Calculated properties

ZrSi2, (110) film, about 7 Å thick / revPBE / electron work function: 3.01 eV
Pb4SnSe5(100) (I4/mmm, tetragonal), 6.4 Å film / GGA-PBE / electron work function: 3.91 eV